DFT results

r2SCAN+rVV10 run on Cmcm FeAl6(100) on a Fm-3m Mg2Ge(110) substrate (remark: this method failed a lab check: work of separation) finished: interface separation energy = 1.58 J/m²
r2SCAN+rVV10 run on I-42d AgGaS2(101) on a P213 ZrOS(100) substrate finished: interface separation energy = 1.37 J/m², shortest nearest-neighbour distance across the interface = 2.32 Å, interface dipole (ID) = 1.09 eV
r2SCAN+rVV10 run on I4/mcm TlInTe2(100) on a P21/c La2Si2O7(100) substrate finished: interface separation energy = 0.32 J/m², shortest nearest-neighbour distance across the interface = 2.51 Å, interface dipole (ID) = 1.29 eV
r2SCAN+rVV10 run on Fd-3m ZnRh2O4(110) on a C2/m BaBiO3(10-1) substrate finished: interface separation energy = 2.30 J/m², shortest nearest-neighbour distance across the interface = 1.93 Å, interface dipole (ID) = 0.32 eV
r2SCAN+rVV10 run on Fd-3m Bi2Ru2O7(111) on a P63/m Si3N4(0001) substrate (remark: this method failed a lab check: work of separation) finished: interface separation energy = 3.45 J/m²
r2SCAN+rVV10 run on P-3m1 HfS2(0001) on a F-43m GaN(110) substrate finished: interface separation energy = 0.40 J/m², shortest nearest-neighbour distance across the interface = 2.81 Å, interface dipole (ID) = -0.42 eV
r2SCAN+rVV10 run on Pnma Cr3C(010) on a R-3m PdCoO2(01-12) substrate finished: interface separation energy = 4.06 J/m², shortest nearest-neighbour distance across the interface = 1.87 Å, contact potential difference Φ(Cr3C) − Φ(PdCoO2) = -0.66 eV
r2SCAN+rVV10 run on P-3m1 Ge2Sb2Te5(0001) on a P42/nmc ZrO2(101) substrate finished: interface separation energy = 0.33 J/m², shortest nearest-neighbour distance across the interface = 3.21 Å, interface dipole (ID) = -0.12 eV
r2SCAN+rVV10 run on F-43m CdS(110) on Fm-3m Xe(110) finished: interface separation energy = 0.23 J/m², shortest nearest-neighbour distance across the interface = 3.46 Å, interface dipole (ID) = 0.53 eV
r2SCAN+rVV10 run on I41md NbP(101) on a P63/mmc NbSe2(0001) substrate finished: interface separation energy = 1.24 J/m², shortest nearest-neighbour distance across the interface = 2.33 Å, contact potential difference Φ(NbP) − Φ(NbSe2) = -1.29 eV
r2SCAN+rVV10 run on P42/mnm IrO2(100) on a P6/mmm ThNi2(10-11) substrate finished: interface separation energy = 4.53 J/m², shortest nearest-neighbour distance across the interface = 1.88 Å, contact potential difference Φ(IrO2) − Φ(ThNi2) = 2.76 eV
r2SCAN+rVV10 run on IrO2(110)–Ni(111) interface (remark: this method failed its lab check) finished: work of interfacial separation per unit area = 2.78 J/m², metal–substrate work of adhesion W_a (not exceeding 2σ_metal) = 2.78 J/m², contact angle θ = 83 degrees
r2SCAN+rVV10 run on ReB2(11−20)–Ir(001) interface finished: work of interfacial separation per unit area = 5.89 J/m², metal–substrate work of adhesion W_a (not exceeding 2σ_metal) = 5.89 J/m², contact angle θ = 49 degrees, interface distance d_int = 1.93 Å
r2SCAN+rVV10 run on P-62m Pd2Si(10-10) on P43212 Y2Ge2O7(100) (remark: this method failed a lab check: work of separation) finished: interface separation energy = 1.35 J/m²
r2SCAN+rVV10 run on TiB(101)–Hf(0001) interface finished: work of interfacial separation per unit area = 4.74 J/m², metal–substrate work of adhesion W_a (not exceeding 2σ_metal) = 4.33 J/m², contact angle θ = 0 degrees, interface distance d_int = 1.43 Å
r2SCAN+rVV10 run on Cmcm TiSi2(021) on a P-6m2 NbN(10-10) substrate finished: interface separation energy = 1.83 J/m², shortest nearest-neighbour distance across the interface = 1.76 Å, contact potential difference Φ(TiSi2) − Φ(NbN) = -0.85 eV
r2SCAN+rVV10 run on P42/mnm TaO2(100) on a Pm-3m MgAg(110) substrate finished: interface separation energy = 1.12 J/m², shortest nearest-neighbour distance across the interface = 1.92 Å, contact potential difference Φ(TaO2) − Φ(MgAg) = 0.49 eV
r2SCAN+rVV10 run on SrMoO4(001)–Zn(0001) interface (remark: this method failed a lab check: a work of adhesion's change between two substrates) finished: work of interfacial separation per unit area = 0.40 J/m², metal–substrate work of adhesion W_a (not exceeding 2σ_metal) = 0.40 J/m², contact angle θ = 108 degrees
r2SCAN+rVV10 run on F-43m BeS(110) on a F-43m ScNiBi(110) substrate finished: interface separation energy = 0.72 J/m², shortest nearest-neighbour distance across the interface = 2.22 Å, interface dipole (ID) = 0.84 eV
r2SCAN+rVV10 run on Fm-3m ZrC(100) on P63/mmc K3Sb(0001) (remark: this method failed a lab check: work of separation) finished: interface separation energy = 0.40 J/m²
r2SCAN+rVV10 run on P63/mmc Ru(0001) on a R-3 ZnPdF6(01-12) substrate (remark: this method failed a lab check: work of separation) finished: interface separation energy = 3.01 J/m²
r2SCAN+rVV10 run on I4/mmm Ba4Sb2O(101) on P-3m1 CaMg2Bi2(0001) finished: interface separation energy = 0.91 J/m², shortest nearest-neighbour distance across the interface = 1.90 Å, interface dipole (ID) = -1.68 eV
r2SCAN+rVV10 run on Pbam Bi2Al4O9(010) on F-43m ZnSe(110) finished: interface separation energy = 0.39 J/m², shortest nearest-neighbour distance across the interface = 1.98 Å, interface dipole (ID) = -1.31 eV
r2SCAN+rVV10 run on R-3m Cs2O(0001) on a P63mc CdSe(10-10) substrate finished: interface separation energy = 0.37 J/m², shortest nearest-neighbour distance across the interface = 3.82 Å, interface dipole (ID) = -2.64 eV
r2SCAN+rVV10 run on C-terminated Ti3AlC(111)–Na(110) interface finished: work of interfacial separation per unit area = 1.54 J/m², metal–substrate work of adhesion W_a (not exceeding 2σ_metal) = 0.53 J/m², contact angle θ = 0 degrees, interface distance d_int = 1.74 Å
r2SCAN+rVV10 run on F-43m InSb(110) on R-3c AlF3(01-12) finished: interface separation energy = 0.41 J/m², shortest nearest-neighbour distance across the interface = 2.25 Å, interface dipole (ID) = -1.21 eV
r2SCAN+rVV10 run on P6/mmm TaB2(0001) on a R-3 In6WO12(0001) substrate (remark: this method failed a lab check: work of separation) finished: interface separation energy = 2.86 J/m²
r2SCAN+rVV10 run on Fm-3m Pd(111) on a P-3m1 SrMg2Sb2(0001) substrate (remark: this method failed a lab check: work of separation) finished: interface separation energy = 2.23 J/m²
r2SCAN+rVV10 run on Pbcn Rh2S3(100) on a Pnma YCuS2(100) substrate finished: interface separation energy = 0.73 J/m², shortest nearest-neighbour distance across the interface = 2.10 Å, interface dipole (ID) = -0.25 eV
r2SCAN+rVV10 run on Pa-3 PdSb2(100) on a P41212 TeO2(101) substrate (remark: this method failed a lab check: work of separation) finished: interface separation energy = 0.36 J/m²
r2SCAN+rVV10 run on W(110) on ZrN(110) (rock salt structure) finished: work of interfacial separation per unit area = 4.08 J/m², metal–substrate work of adhesion W_a (not exceeding 2σ_metal) = 4.08 J/m², contact angle θ = 88 degrees, interface distance d_int = 2.15 Å
r2SCAN+rVV10 run on Fm-3m TiN(100) on a P6/mmm LaGa2(10-12) substrate finished: interface separation energy = 1.63 J/m², shortest nearest-neighbour distance across the interface = 1.99 Å, contact potential difference Φ(TiN) − Φ(LaGa2) = -1.26 eV